Cu [Fm-3m], solute Co on the (111) surface, unreconstructed, with the A step (close-packed, with a square microfacet), on the vicinal (557) surface with terraces 12.4 Å wide, one Co per 7.6 Å of step, with Co as an adatom on the terrace, in an fcc hollow by LDA on rescaled PBEsol geometries → Co magnetic moment 1.8 μB